Formula & Symmetry & Theory & Remark & Result \\
\hline
monoclinic SnPtTe4 & C2/m, #12 & MS2 & - & density of states within about 0.2 eV of the Fermi level 0.159 states/eV per atom \\
Sr4Cu6AlGa & Fmm2 & HSE & - & energy of formation -0.1 eV per atom \\
Zr3Si4C7 & R3m & SevenNet-0 (machine-learned potential) & without LO-TO splitting & top optical phonon 841 cm⁻¹ \\
orthorhombic Hf2Zr4CoSn2 & Amm2, #38 & HSE & - & energy of formation -0.4 eV per atom \\